AgPS in Pnma, No. 62 | r²SCAN | Froehlich coupling parameter of the electron polaron: 0.507 | polaron binding energy E_pol (electron): 10 meV | conduction-band polaron mass: 0.53 m_e | hole Fröhlich parameter α_h: 0.367 | hole-polaron binding energy E_b: 7.3 meV | hole-polaron mass m_pol: 0.38 m_e
RbBS3 in P21/c | r²SCAN | formation energy relative to the convex hull: 0.0 meV per atom | atomization energy per atom: 4.00 eV atom⁻¹ | mass per unit volume: 2.67 g cm⁻³
Rb3K2PuO6 in C2/m | r²SCAN (remark: has imaginary modes) | lowest phonon frequency ω_min (imaginary shown as negative): -10 cm^-1 | highest lattice vibrational frequency: 649 cm^-1
alpha-aluminum fluoride | r²SCAN | S11 + S12 at 0 K: 16.2 1/TPa | elastic compliance constant s13 at T = 0 K: -2.79 1/TPa | elastic compliance constant s33 at T = 0 K: 6.37 1/TPa